Simulation summary

Crystal; Space group; System; Theory; Remark; Result
pristine Ru(0001); -; band of the symmetric C-H stretch of CH2 bonded to C and S (one mode per cell) at the reacting site after the step EtSH → SEt* + H* (EtSH dissociates at a bond to H), 1.0 nm² cell; rev-vdW-DF2; "such values missed their lab check in r2SCAN+rVV10; the product may have lower forms"; harmonic frequency 2957 cm-1
elemental tantalum; Im3̄m; freestanding nanowire (growth direction [110], diameter 0.44 nm), 4 atoms per repeat; RPBE on rescaled r²SCAN geometries; "not checked against measurements; run without spin, though it may be magnetic"; "energy ΔE above the bulk crystalline phase (T = 0 K) 2.612 eV per atom; energy relative to bulk, normalised to the nominal surface area (T = 0 K) 2.52 J/m2"
amorphous Al₂O₃ surface at a coverage of 7.2 OH per nm²; -; "Si atom (in SiH2; bonded to 2 H, and to O and Al of the surface) of reacted SiH2 (turned into H3OSi (with OH from the slab, on Al)), coverage 0.90 per nm²"; HSE06 ΔSCF on r²SCAN+rVV10 geometries; "its lab check passed, but had no case like this; one small patch, and a learned potential made the glass; the surface is metastable, as it has a lower form; other products may be lower"; Si 2p3/2 binding energy (referenced to the vacuum level of the adsorbate-free surface, calibrated to one measured line) 105.51 eV
Si–N bond scission by NH₄⁺/HF₂⁻ in water for the Si(OH)₃-NHSiH₃ cluster model of silicon nitride; -; 3 further explicit waters, etchant at 1 mol/L, its parts already together, associative path; PBE0-D3(BJ)/SMD//B3LYP-D4; "this method missed its lab check; in ωB97M-V/SMD it lies below a neighboring minimum, so is no barrier from that side"; Gibbs free energy of TS3 (Si-N bond cleavage) relative to the separated reactants at 25 °C -0.8 kJ mol⁻¹
Br⁻ production by DEA to gas-phase CF₂BrCF₂Br with CF₂BrCF₂ as the neutral fragment; -; parent molecule: 1,2-dibromotetrafluoroethane; PBE0-D3(BJ)//ωB97X-D3(BJ); not checked against measurements; minimum energy thermochemically required for the reaction at 0 K -0.51 eV
α-quartz SiO2; P3221; Li on Si's site; HSE06; this charge state isn't settled; "shortest Li–O bond length, q = -1 1.73 Å; magnitude of the Li displacement from its lattice site for defect charge -1 0.71 Å; shortest Li–O bond length, q = -2 1.78 Å; magnitude of the Li displacement from its lattice site for defect charge -2 0.43 Å; shortest Li–O bond length, q = -3 1.87 Å; magnitude of the Li displacement from its lattice site for defect charge -3 0.22 Å"
the second transition state in the aqueous oxidation of the Si-Si bond of Si(OH)3-SiH2BH3⁻ (a cluster model of boron-doped silicon) by H2O2; -; "3 further explicit waters, etchant at 1 mol/L, multistep oxidation; at this point: Si-O forms, Si-Si breaks, O-O breaks and 2 H transfers"; ωB97M-V/SMD//B3LYP-D4; -; "Wiberg bond order (WBO) of the silicon–silicon bond to the leaving group 0.71; net atomic charge of the silicon centre from intrinsic atomic orbitals 1.55 e; IAO atomic charge on the departing Si atom 0.26 e"
cubic SrTiO3; Pm-3m; interstitial W; HSE06; "a lower state may be missing; a further charge may be stable; this method missed its lab check"; "most positive stable charge 6 e; lower limit of the stable charge states 0.00 e"